Compound; Symmetry; Theory; Result
Sr2MgZn; P4/mmm; r2SCAN; "size of the Mg NMR quadrupolar coupling C_Q 0.694 MHz; max. NQR freq. (Mg) 0.208 MHz; V_zz(Zn) 0.09 ×10²¹ V/m²; EFG asymmetry parameter η at the Zn site 0.00; size of the Zn NMR quadrupolar coupling C_Q 0.256 MHz; max. NQR freq. (Zn) 0.077 MHz"
titanium(III) oxyfluoride (TiOF); P2/m; r²SCAN+U; "size of the O NMR quadrupolar coupling C_Q 2.18 MHz; max. NQR freq. (O) 0.654 MHz; V_zz(F) 9.01 ×10²¹ V/m²; EFG asymmetry parameter η at the F site 0.14"
Cs2NaVS4; P21/m; r²SCAN+rVV10; "size of the V NMR quadrupolar coupling C_Q 0.903 MHz; max. NQR freq. (V) 0.184 MHz"
NaLu(SeO4)2; C2/m; r2SCAN; "size of the Lu NMR quadrupolar coupling C_Q 639 MHz; max. NQR freq. (Lu) 137 MHz; V_zz(Se) -6.30 ×10²¹ V/m²; EFG asymmetry parameter η at the Se site 0.23"